DFT results

rutile-phase TiO2 containing 1 Mg in place of Ti and 1 vacant O site per 16 formula units, lowest-energy configuration found, relaxed to zero stress, space group Cm, parent rutile axes with a ≤ b
functional: DFT-LDA
remark: the same calculation in r2SCAN+rVV10 missed its lab check; undoped rutile TiO2 comes out much too soft
soft-mode frequency ωs in the a direction: 70 cm⁻¹
soft-mode frequency (E ∥ b): 70 cm⁻¹
frequency of the c-polarised soft phonon: 64 cm⁻¹
fractional soft-mode contribution to ε_ion along a: 0.31
b-axis soft-mode contribution normalized to the b-axis ionic dielectric constant: 0.31
soft-mode fraction of the ionic dielectric constant along c: 0.52

a-In–Ga–Zn–O with cation ratio In:Ga:Zn = 1:3:2, Zn atom (bonded to 5 O at 1.95 to 2.32 Å), sample 4, generated by quenching, no defect introduced
functional: r2SCAN meta-GGA
remark: such values missed their lab check; a learned potential made the glass
electric quadrupole interaction constant C_Q(⁶⁷Zn): 21.9 MHz
ηQ: 0.69

Ru (0001), bare, reaction SiMe2Cl2 → SiC2H6* + Cl* + Cl* (SiMe2Cl2 = dichlorodimethylsilane), slab cell with a surface area of 1.01 nm²
functional: r2SCAN+rVV10
dTS(Si–Cl) of the bond cleaved in the reaction: 2.19 angstrom
lower limit on the imaginary-mode wavenumber at the TS: 174 cm⁻¹

the gas-phase dissociation WCl → W + Cl
functional: B2GP-PLYP-D3(BJ)//ωB97X-D3(BJ)
remark: not checked against measurements; a ground state's spin is unsure
BDE at 0 K: 4.32 eV

gaseous WOCl2⁻, doublet, anion of: dichlorooxotungsten
functional: ωB97X-D3(BJ)
zero-point energy: 0.133 eV

cobalt disilicide (space group Fm-3m, #225), free-standing (100) nanofilm (thickness 0.71 nm), 5 atomic layers, Si-terminated on both sides, ordered O adlayer of 7.1 atoms/nm² on the top surface
functional: PBEsol on rescaled r2SCAN geometries
DOS(EF) normalised by the number of atoms in the conductor: 0.455 states/(eV atom)

bare (110)-oriented tungsten surface, C atom (bonded to 3 C and Ru) of intact adsorbed Ru(EtCp)2, surface coverage 0.88 nm⁻²
functional: r2SCAN on r2SCAN+rVV10 geometries
remark: partly dissociated, with a bond stretched by over 18%
Bader effective charge of carbon in the ground state: -0.04 e
Bader charge of C with the core hole (hole charge included): -1.19 e
increase in the adsorbate's Bader electron population with the core hole (an overestimate of the charge transfer): 0.88

melt-quenched amorphous InGaZnO4 (quench rate 270 K/ps), O atom (bonded to 1 In, 1 Ga and 1 Zn; 2.69 Å from the defect) at an O vacancy holding one H (charge -1; as H on metal; the missing O was bonded to 2 In, 1 Ga and 1 Zn; nearest metals Ga at 1.8 Å, Zn at 1.9 Å, In at 2.3 Å, In at 3.5 Å and In at 3.6 Å)
functional: HSE06 on r2SCAN geometries
remark: such values missed their lab check; a learned potential made the glass; metals trap two of the electrons, and in HSE06 such forms are almost never as stable as charge +1; includes a lasting rearrangement of the glass
C_Q(¹⁷O): 2.47 MHz